First-principles data

1. a (001) superlattice of perovskite SrTiO3 and CaTiO3, 1 and 1 cation planes in turn, stress-free, space group Pmc21, pseudocubic axes a ≤ b, single domain at 0 K and fixed strain: PBEsol (remark: the same calculation in r2SCAN+rVV10 missed its lab check; a very soft mode makes the permittivity uncertain normal to the layers; the cell is polar, so this may be a frozen ferroelectric's response; omits the quantum motion that keeps real SrTiO3 non-polar) static relative permittivity ε_r (lowest principal value) 88.6, second-largest principal static dielectric constant 147, static dielectric constant κ along the highest-permittivity principal axis 483
2. N dangling bond (backed by two Si) with added H near the interface of SiO2 on Si3N4, a-Si₃N₄ side of interface 2, d = 6.0 Å: r2SCAN (remark: one site in one model; a lower structure may be missing; not checked against measurements) E_b(H) at constant q = 0 (vs. free H atom, E_b > 0 means bound) 4.83 eV, detachment energy of hydrogen as a free atom when the Fermi level lies at the valence band edge of amorphous Si₃N₄ 4.83 eV, energy released on binding a free H atom, with the Fermi level at mid-gap of amorphous Si₃N₄ 3.85 eV, detachment energy of hydrogen as a free atom when the Fermi level lies at the conduction band edge of amorphous Si₃N₄ 2.08 eV
3. B2 MgAg in Pm-3m, r2SCAN structure: HSE06 specific Sharvin conductance, (001) plane 0.797 ×10¹⁵ S/m², specific Sharvin conductance, (110) plane 0.802 ×10¹⁵ S/m², specific Sharvin conductance, (111) plane 0.855 ×10¹⁵ S/m²
4. substitutional H on an O site in amorphous indium zinc oxide (In/Zn = 1/1), site mean: r2SCAN (remark: a learned potential made the glass; not checked against measurements; in r2SCAN it would probably ionise first at some sites) lowest saddle-point energy relative to the metal-bound H state for a single hop to a hydroxyl, q = +1 1.19 eV